hydroxylated m-HfO2(001) at a bridging OH coverage of 7.6 nm⁻², F atom (bonded to C; F-C 1.32 Å; one of 2 alike) of intact adsorbed hexafluoroacetylacetone (enol), coverage 0.95 per nm² by r2SCAN on r2SCAN+rVV10 geometries (remark: at best metastable, as a reacted form is lower) => ground-state partial charge on F from Bader analysis -0.65 e, Bader charge on core-ionised F, counting the hole's positive charge 0.07 e, Bader electrons gained by the adsorbate upon core-hole creation (overestimates the charge transfer) 0.13